DFT results

[r2SCAN+rVV10] a shorted capacitor of polar (Pca21) ZrO2 (001) on Ti-ended TiN(111) and under Mo(110), 8 cation planes thick, rock-salt TiN and bcc Mo strained to fit the film, abrupt single-domain model, polarization counted from cubic fluorite, at the top electrode (remark: this method missed its lab check; a band edge is near the Fermi level in r2SCAN+rVV10, so carriers may spill into the film; includes any change in the interface's bonding): effective screening length = -0.015 Å
[RPBE//r2SCAN+rVV10] (111) crystal plane of beta-phase PbF2, as a surface, reaction Pb(Me2amd)* + F* + H(Me2amd)(g) → Pb(Me2amd)2* + HF(g) (Me2amd = N,N'-dimethylacetamidinate) at a top Pb atom (originally bonded to 7 F), 1.35 nm^2 surface supercell (remark: not checked against measurements; may include a rearrangement of the surface): reaction energy of the ligand's uptake = 1.52 eV
[DD-r2SCAN] 4H-SiC, defect pair of a Cl-on-C substitution and antisite C on the Si sublattice (Cl_C–C_Si), at the h site of C and the k site of Si, spin moment 1 μB in charge state 0 and 0 μB in charge state -1 (remark: the same atoms are lower as another defect; depends on the cell's size): transition level above valence band (0/-1) = 3.09 eV, transition level below conduction band (0/-1) = 0.41 eV
[DD-r2SCAN] InGaZnO4 (No. 10), defect pair of a Sn-on-Ga substitution and a N-on-O substitution (Sn_Ga–N_O), cation-ordered structure, O site coordinated by 2 Ga + 2 Zn (mean distance 2.03 Å), total magnetic moment 1 μB for q = +3 and 0 μB for q = +2 (remark: one charge is never the lowest (negative U); the pair isn't bound at some charges): transition level above valence band (+3/+2) = 1.19 eV, transition level below conduction band (+3/+2) = 2.90 eV
[r2SCAN meta-GGA] Zn-doped cubic BN (F-43m) with 1.56% of the B sites substituted (1.3×10²¹ cm⁻³), neutral dopant in a -43m configuration, repeated periodically, cell clamped at the dopant-free r2SCAN lattice (remark: not checked against measurements): mean nearest-neighbor distance of Zn = 1.808 Å, displacement of Zn from the lattice site = 0.00 Å, magnetic moment per dopant = 0.98 μB, mean nearest-neighbor distance of the replaced atom in the undoped host = 1.563 Å
[HSE06 on r2SCAN geometries] amorphous ternary oxide containing indium and zinc in a mole ratio of 2 to 1, H atom (neighbours Zn at 1.64 Å (which has 4 O); nearest O at 2.69 and 2.83 Å) at interstitial H (charge -1; as H on metal; nearest metals Zn at 1.6 Å, Zn at 2.4 Å, In at 2.7 Å, In at 3.3 Å and In at 3.4 Å) (remark: such values missed their lab check, which had only other elements; a learned potential made the glass; usually not the lowest form at this charge): quadrupole coupling C_Q of ²H = 0.055 MHz, field-gradient asymmetry η = 0.13
[HSE06-D3//r2SCAN+rVV10] HCOOH on bare La2O3(0001) in its hexagonal polymorph, intact molecule, surface coverage 0.83 nm^-2 (remark: at best metastable, as a reacted form is lower in r2SCAN+rVV10; a bond of the surface opens): adsorption energy (negative if bound) = -1.13 eV
[r2SCAN+rVV10] unmodified (-111) face of monoclinic-phase ZrO2, ligand transfer O* + PCl3 → O-PCl2* + Cl*, which hands Cl to a top Zr atom (originally bonded to 6 O), 1.33 nm^2 surface supercell (remark: not checked against measurements; a higher saddle may lie on the way; a lower path may exist; other bonds change too; the saddle may be that of another motion): activation barrier (from an intermediate) = 1.31 eV, transition-state energy (relative to the separated reactants) = 0.21 eV, reverse barrier (from an intermediate) = 3.29 eV, overall barrier (largest rise from any state to a later one) = 1.31 eV
[r2SCAN meta-GGA] ferroelectric orthorhombic HfO2, defect pair of a H interstitial defect and an Y-on-Hf substitution (H_i–Y_Hf), charge -2, C1 symmetry, atom: the defect's H, with 2 Hf, 5 O and 1 Y as neighbours: single-atom (Einstein) wavenumber (stiffest axis, with all other atoms held) = 1488 cm-1, single-atom (Einstein) wavenumber (middle axis, with all other atoms held) = 1217 cm-1, single-atom (Einstein) wavenumber (softest axis, with all other atoms held) = 1102 cm-1
[HSE06 hybrid DFT] zinc-blende GaAs (F-43m), As on Ga's site next to Ga on As's site, charge +1, spin 1/2, about Cs symmetry, nucleus: Ga with 1 Ga at 2.39 Å and 3 As at 2.45 to 2.47 Å, 2.39 Å from the atom with the most spin (remark: probably depends on the cell's size; sensitive to the k-mesh; rough, as it's sensitive to the k-mesh; the isotropic part lacks core polarization): isotropic ⁶⁹Ga hyperfine coupling a = -56.5 MHz, axial ⁶⁹Ga hyperfine coupling b (A∥ = a + 2b) = -0.77 MHz
[DFT (PBEsol)] CuAl2 (No. 140), Mo randomly substituted for Al, Al-site fraction 18%, overall site fraction 11.9/100 (remark: a cell changed shape, which a film might not allow): density = 5.54 g/cm³, volume change from the perfect crystal with as many sites (uncertain by 0.5 points or more) = -2.0 %
[r2SCAN+rVV10] polar orthorhombic HfO2 (space group Pca2_1) with 6.25% of the cations replaced by Al and 6.25% by Nb, Hf28Al2Nb2O64 SQS (one configuration), (001) film strained biaxially by 0%, collective polarization reversal with role reversal of polar and spacer layers: mean travel of the anions relative to the cations = 0.512 Å, effective charge of an anion over its travel = -1.96 e
[r2SCAN+rVV10] bare (010) surface of NiSi (space group Pnma, b < a and b < c), surface Ni atom (bonded to H and 5 Si, and to Si of the adsorbate; 0.2 Å above the adsorbate-free surface's top heavy atom) beside intact adsorbed SiH2(NEt2)2, coverage = 0.44/nm2 (remark: the thin slab distorts; the surface is metastable, as it has a lower form): bond length Ni-H = 1.62 Å, shortest bond length Ni-Si = 2.35 Å, longest bond length Ni-Si = 2.63 Å, bond length Ni-Si (to the adsorbate) = 2.29 Å
[r2SCAN meta-GGA] amorphous In-Ga-Zn oxide (In:Ga:Zn = 2:1:1), In atom (bonded to 5 O; 3.90 Å from the defect) at an O vacancy with one H 2.1 Å away (charge -1; as H on metal; the missing O was bonded to 2 Ga and 1 Zn; the metals nearest to the vacant site are Ga at 1.6 Å, Zn at 1.9 Å, Ga at 1.9 Å, Ga at 2.7 Å and Zn at 3.4 Å) (remark: such values missed their lab check, which had only other elements; a learned potential made the glass; it may ionize in a larger cell; metals trap two of the electrons, and in HSE06 such forms are almost never as stable as charge +1): quadrupole coupling C_Q of ¹¹⁵In = -168 MHz, field-gradient asymmetry η = 0.70
[r2SCAN meta-GGA] anatase TiO2, Cr_i diffusion, path: the lowest for long-range travel, charge +3 (remark: not checked against measurements): migration barrier = 1.11 eV
[LAK on r2SCAN geometries] amorphous In-Ga-Zn-O (In:Ga:Zn = 2:1:3), In atom (bonded to 6 O; 2.80 Å from the defect) at an O vacancy holding two H (charge 0; as two H on metals; the missing O was bonded to 3 In and 1 Zn; nearest metals In at 2.0 Å, Zn at 2.3 Å, In at 2.5 Å, In at 2.5 Å and Zn at 2.6 Å) (remark: such values missed their lab check, which had only other elements; a learned potential made the glass): quadrupole coupling C_Q of ¹¹⁵In = -210 MHz
[r2SCAN + Kubo-Greenwood on PBEsol geometries] TiSi2 (No. 70), Zn randomly substituted for Si, Si-site fraction 4%, overall site fraction 2.9/100, no phonons, direction-averaged: residual resistivity = 19.9 μΩ cm, residual resistivity per defect concentration = 7.0 μΩ cm per % of sites
[LAK on r2SCAN geometries] amorphous In-Ga-Zn-O (In:Ga:Zn = 10:1:1), Zn atom (bonded to 5 O at 2.01 to 2.44 Å), defect-free quenched configuration #6 (remark: such values missed their lab check; a learned potential made the glass): quadrupole coupling C_Q of ⁶⁷Zn = -16.6 MHz
[harmonic transition-state theory on RPBE//rev-vdW-DF2] the reaction Ta(NH2)(Cp)* + H* → Ta(NH2)* + CpH* on N-terminated ε-TaN(10-11) (remark: the surface itself rearranges; a much lower path may exist; the path's real top is probably higher; only an estimate, as no saddle converged): log10 of the forward rate constant in s⁻¹ (200 °C, per site at unit coverages) = -18.4, log10 of the forward rate constant in s⁻¹ (300 °C, per site at unit coverages) = -12.8, log10 of the forward rate constant in s⁻¹ (400 °C, per site at unit coverages) = -8.9, log10 of the backward rate constant in s⁻¹ (300 °C, per site at unit coverages) = 2.6
[HSE06 ΔSCF on r2SCAN+rVV10 geometries] hydroxylated α-Al2O3(0001), with 15.3 bridging OH per nm², N atom (in NH; bonded to H, and to O of the surface; donating an H bond to O) of reacted atomic N (turned into NH (with H from the slab, on O)), coverage 0.73 per nm² (remark: its lab check passed, but had no case like this; other products may be lower; less sure, as electrons probably drifted into a level that the hole pulls down; about the mean of a spin-split line): core-level N 1s binding energy (from the vacuum level of the adsorbate-free surface, calibrated to one measured line) = 403.95 eV
[r2SCAN+rVV10 on rescaled r2SCAN geometries] ZrSi2 (Cmcm), F migration by the interstitial mechanism (remark: not checked against measurements): migration barrier for diffusion in three dimensions (without zero-point energy) = 1.47 eV, migration barrier for diffusion in three dimensions (with zero-point energy from r2SCAN) = 1.45 eV
[HSE06 on r2SCAN geometries] amorphous In-Ga-Zn-O (In:Ga:Zn = 1:1:2), O atom (neighbours Ga at 1.81 Å (which has 4 O), Ga at 2.01 Å (4 O), In at 2.11 Å (4 O); 2.4 Å from the defect) at interstitial H (charge -1; as H on metal; nearest metals Ga at 1.6 Å, In at 2.2 Å, Zn at 2.6 Å, Zn at 2.7 Å and Ga at 3.6 Å) (remark: such values missed their lab check; a learned potential made the glass; usually not the lowest form at this charge; includes a lasting rearrangement of the glass): quadrupole coupling C_Q of ¹⁷O = 4.99 MHz, field-gradient asymmetry η = 0.54
[BEEF-vdW on rescaled rev-vdW-DF2 geometries] substitutional Ga replacing one N atom at a depth of 4.3 Å beneath the TiN(100) surface (remark: the same calculation in rev-vdW-DF2 missed its lab check on pure metals): substitution energy (Ga taken from gaseous GaH3 minus 3/2 H2, N returned to gaseous NH3 minus 3/2 H2) = 5.09 eV
[r2SCAN+rVV10] tetragonal (P42/nmc) ZrO2 with Be on 3.12% of the cation sites and compensating vacancies on 1.56% of the O sites, clamped to the polar phase's (111) plane at 0% biaxial strain, in its own lowest orientation, one quasi-random Zr31BeO63 cell: mean bond length of Zr = 2.146 Å